First-principles data

| compound | space group | system | lab value | theory | remark | result |
|---|---|---|---|---|---|---|
| Ga4Ni3CoGe4 | I-42m, #121 | uniaxial strain ∥ [110]: -2.4% | - | HSE06 | - | calculated bandgap 0.00 eV |
| Fe3Ni2 | Immm, #71 | - | - | HSE06 | doubtful: it relaxed to a cell whose proportions differ from the given one's by over 8% | calculated bandgap 0.00 eV |
| PbGeSi8 | R3m, #160 | - | - | r2SCAN | - | volume 22.0 Å³/atom |
| MgCu2PbTe4 | I-42m | - | - | HSE06 | - | volume 30.9 Å³/atom |
| PdWSi2 | P4/mmm, #123 | - | - | LDA (VWN) | - | density of states within about 0.2 eV of the Fermi energy 0.524 states/eV per atom; Fermi velocity averaged over the Fermi surface 4.116 10⁵ m/s |
| LiNa2O3 | Cm, #8 | - | - | r2SCAN | - | formation enthalpy -1.24 eV/atom |
| ScRbO2 | P63/mmc, #194 | uniaxial strain ∥ [1-100]: +2% | - | HSE06 | without LO-TO splitting | top zone-centre optical mode 603 cm^-1 |
| LuSr2PO6 | Fm-3m, #225 | - | - | PBEsol | doubtful | reciprocal of the direction-averaged inverse hole effective mass 1.504 m_e |
| PtIrW2 | Cmmm, #65 | - | - | r2SCAN | - | density of states within about 0.2 eV of the Fermi energy 0.548 states/eV per atom; Fermi velocity averaged over the Fermi surface 5.047 10⁵ m/s; modulus of rigidity (Hill average) 186.2 GPa; Hill-averaged Young's modulus 472.8 GPa; νH 0.269; polycrystalline P-wave velocity 5.335 km/s |
| Al2Cu3Ir | Cmmm, #65 | - | - | r²SCAN+rVV10 | - | volume 12.8 Å³/atom |
| CdNaRbTe2 | I-4m2, #119 | - | - | PBEsol | doubtful | average high-frequency dielectric constant 6.408; polarization-averaged long-wavelength refractive index 2.531 |
| NbTlNa2O4 | I-42m, #121 | biaxially strained by -1% in the (001) plane | - | PBEsol | - | calculated smallest valence-to-conduction band gap at the same k-point 3.501 eV |
| M'-type TaYO4 | - | - | highest zone-centre phonon = 818 cm⁻¹ (M' (modified monoclinic), powder, Raman-active modes only, Raman spectroscopy) | PBEsol | without LO-TO splitting | top zone-centre optical mode 801 cm^-1 |
| Al2Au2Se3Te | C2, #5 | - | - | LDA | - | volume 24.2 Å³/atom |
| YSbSe4 | P-1, #2 | at 0.5 GPa | - | r²SCAN+D3(BJ) | without LO-TO splitting | top zone-centre optical mode 280 cm^-1 |
| LiAu3Y4 | P4/mmm, #123 | biaxially strained by -1.2% in the (001) plane | - | LDA | - | density of states within about 0.2 eV of the Fermi energy 0.723 states/eV per atom; energy difference ΔE with respect to the unstrained lattice 2.364 meV/atom; mean in-plane normal stress in the tension-positive convention -1.446 GPa |
| CuPt2Ni | Pmmm, #47 | - | - | LDA | - | density of states within about 0.2 eV of the Fermi energy 1.321 states/eV per atom; Fermi velocity averaged over the Fermi surface 2.721 10⁵ m/s; spin polarisation in the vicinity of the Fermi level -32.03 %; highest spin magnetic moment among all atomic sites 0.612 μ_B |
| full-Heusler SnCo2Mn | - | - | - | HSE12s | - | calculated bandgap 0.00 eV |
| ZnRb2H4 | I4/mmm, #139 | - | - | LDA | without LO-TO splitting | top zone-centre optical mode 1135 cm^-1 |
| Zn2GaPN4 | I-4 | +2% biaxial strain in the (001) plane | - | LDA | - | volume 10.5 Å³/atom |
| cubic perovskite YbCsCl3 | Pm-3m, #221 | uniaxial strain ∥ [110]: +0.8% | - | SG4 | without LO-TO splitting | top zone-centre optical mode 232 cm^-1 |
| MnCrNb2 | Fm-3m, #225 | uniaxial strain ∥ [001]: +2% | - | r2SCAN | - | volumetric mass density 8.335 g/cm^3; mean nearest-neighbour distance 2.666 angstrom; shortest Cr–neighbor distance in the first coordination shell 2.666 angstrom; distance from chromium to the furthest atom in its first coordination sphere 2.666 angstrom; mean transverse normal strain -0.462 % |
| WTaS2Se2 | P-6m2 | - | - | rVV10 | - | volume 20.7 Å³/atom |
| Ga2Mn3VC2 | P3m1, #156 | - | - | PET-OMat-S (machine-learned potential) | without LO-TO splitting | top zone-centre optical mode 683 cm^-1 |
| Al5MoNbTi | P4/mmm, #123 | - | - | PET-OMat-S (machine-learned potential) | - | volume 16.1 Å³/atom |
| GaIn2Co6Sc3 | C2/m, #12 | - | - | PET-OMat-S (machine-learned potential) | without LO-TO splitting | top zone-centre optical mode 269 cm^-1 |
| Sc3Cu2Zn | P4/mmm | - | - | HSE06 | - | density of states within about 0.2 eV of the Fermi energy 0.505 states/eV per atom; modulus of rigidity (Hill average) 48.50 GPa; Hill-averaged Young's modulus 122.1 GPa; C11 137.5 GPa; C12 56.43 GPa; C13 62.69 GPa |
| La2BaO2 | I4/mmm, #139 | lattice fixed to that of BaY2O2 | - | LAK | - | density of states within about 0.2 eV of the Fermi energy 0.908 states/eV per atom |
| Ni3SnN | Pm-3m | +1.5% biaxial strain in the (111) plane | - | r2SCAN | without LO-TO splitting | top zone-centre optical mode 496 cm^-1 |
| NiMo2Si2 | P4/mbm, #127 | - | - | LDA | - | formation enthalpy -0.37 eV/atom |
| Au3PSe4 | I-42m, #121 | - | - | r2SCAN | - | lowest optical-branch frequency at the BZ center (negative for an imaginary mode) -33.03 cm^-1 |
| Ta2SrO6 | C2/m, #12 | shear strain of +1.2% between the [100] and [010] directions | unstrained Ta2SrO6 (phase not stated): static permittivity = 110 | PBEsol | - | static dielectric constant 13.0 |